| compound | system | method | remark | minimum He ion energy needed to transfer the threshold recoil energy [eV] | minimum Ne ion energy needed to transfer the threshold recoil energy [eV] | minimum Ar ion energy needed to transfer the threshold recoil energy [eV] | minimum Kr ion energy needed to transfer the threshold recoil energy [eV] | minimum Xe ion energy needed to transfer the threshold recoil energy [eV] | threshold incident electron energy Eth for knock-on ejection [keV] |
|---|---|---|---|---|---|---|---|---|---|
| (100) face of Si₀.₅Ge₀.₅, 2×1 reconstructed and covered with one hydrogen per dimer atom, after gaining 0.8 HCl units per square nanometer | recoil ejection of H from the surface, kick along the outward normal to the H atom, which has 1 H-Ge bond to the surface and lies 0.41 Å below the highest atom, 1.22 nm² cell at 0 K | r2SCAN molecular dynamics | not checked against measurements; from the kinematics of one elastic head-on hit from behind, so not a sputtering threshold | 5.05 | 17.9 | 33.8 | 69.1 | 107 | 1.49 |
| clean Al(111) surface after addition of 4.8 O/nm² | recoil ejection of O from the surface, kick along the outward normal to the O atom, which has 3 O-Al bonds to the surface and lies 0.01 Å below the highest atom, 0.83 nm² cell at 0 K | r2SCAN molecular dynamics | this method missed its lab check on differences between elements' cohesive energies; from the kinematics of one elastic head-on hit from behind, so not a sputtering threshold | 15.0 | 9.72 | 11.7 | 17.8 | 24.8 | 65.7 |
| clean TiN(100) after replacing N with 3 F at 2.8 nm⁻² | recoil ejection of F from the surface, kick along the outward normal to the F atom, which has 4 F-Ti bonds to the surface and lies 2.13 Å below the highest atom, 0.71 nm² cell at 0 K | r2SCAN molecular dynamics | not checked against measurements; the fragment may still share charge with the slab where its flight was stopped; a weaker kick sends it skimming sideways, and might free it in the end; from the kinematics of one elastic head-on hit from behind, so not a sputtering threshold | 13.2 | 7.59 | 8.68 | 12.6 | 17.2 | 61.9 |
| clean Mo(110) surface after addition of 7.2 H/nm² | recoil ejection of Mo from the surface, kick along the outward normal to the Mo atom, which has 10 Mo-Mo and 2 Mo-H bonds to the surface and lies 1.11 Å below the highest atom, 0.84 nm² cell at 0 K | r2SCAN molecular dynamics | this method missed its lab check on differences between elements' cohesive energies; it passes close to another atom; from the kinematics of one elastic head-on hit from behind, so not a sputtering threshold | 51.5 | 13.8 | 9.54 | 7.96 | 8.12 | 273 |
| clean (101̄0) surface of ruthenium | recoil ejection of Ru from the surface, kick 25° from the outward normal at a random open azimuth to the Ru atom, which has 8 Ru-Ru bonds to the surface and is outermost, 0.92 nm² cell at 0 K | r2SCAN molecular dynamics | this method missed its lab check on differences between elements' cohesive energies; r2SCAN probably overstates the slab's magnetism; a weaker kick sends it skimming sideways, and might free it in the end; from the kinematics of one elastic head-on hit from behind, so not a sputtering threshold | 73.5 | 19.4 | 13.3 | 10.9 | 11.0 | 365 |
| bare WC(0001), ending in W | recoil ejection of W from the surface, kick along the outward normal to the W atom, which has 3 W-C bonds to the surface and is outermost, 0.88 nm² cell at 0 K | r2SCAN molecular dynamics | not checked against measurements; the free atom's calculated spin isn't the real one's; from the kinematics of one elastic head-on hit from behind, so not a sputtering threshold | 154 | 36.1 | 21.9 | 15.0 | 13.2 | 656 |
| β-Si3N4(0001) with 6.0 F and 6.0 NH per nm² | recoil ejection of H from the surface, kick 25° from the outward normal at a random open azimuth to the H atom, which has 1 H-N bond to the surface and lies 0.45 Å below the highest atom, 1.50 nm² cell at 0 K | r2SCAN molecular dynamics | not checked against measurements; from the kinematics of one elastic head-on hit from behind, so not a sputtering threshold | 8.86 | 31.4 | 59.3 | 121 | 188 | 2.61 |
| clean m-ZrO₂(1̄11) | recoil ejection of O from the surface, kick 25° from the outward normal at a random open azimuth to the O atom, which has 2 O-Zr bonds to the surface and is outermost, 1.33 nm² cell at 0 K | r2SCAN molecular dynamics | not checked against measurements; a weaker kick sends it skimming sideways, and might free it in the end; from the kinematics of one elastic head-on hit from behind, so not a sputtering threshold | 20.2 | 13.1 | 15.9 | 24.1 | 33.5 | 87.1 |
| initially bare Ge(100), with buckled dimers (p(2×2)), then modified (added HF: 4.7 per nm²) | recoil ejection of F from the surface, kick along the outward normal to the F atom, which has 1 F-Ge bond to the surface and is outermost, 1.28 nm² cell at 0 K | r2SCAN molecular dynamics | this method missed its lab check on differences between elements' cohesive energies; from the kinematics of one elastic head-on hit from behind, so not a sputtering threshold | 9.40 | 5.41 | 6.19 | 8.97 | 12.2 | 44.8 |
| H-terminated Si(100)-(2×1) (one H per dimer atom) after addition of 5.1 HF per nm² | recoil ejection of H from the surface, kick along the outward normal to the H atom, which has 1 H-Si bond to the surface and is outermost, 1.18 nm² cell at 0 K | r2SCAN molecular dynamics | this method missed its lab check on differences between elements' cohesive energies; from the kinematics of one elastic head-on hit from behind, so not a sputtering threshold | 6.58 | 23.3 | 44.1 | 90.1 | 140 | 1.94 |